α-Ga2O3 (R-3c), Cr on Ga's site, neutral, 3 unpaired electrons, 1e20 defects/cm³, averaged over directions; PBEsol (partly with r2SCAN force constants) + T-matrix and Boltzmann transport (remark: the same calculation in r2SCAN missed its lab check; leaves out scattering by the defect's spin or reorientation); 200 K lattice thermal conductivity 25.4 W m⁻¹ K⁻¹; 400 K lattice thermal conductivity 10.7 W m⁻¹ K⁻¹; 600 K lattice thermal conductivity 6.99 W m⁻¹ K⁻¹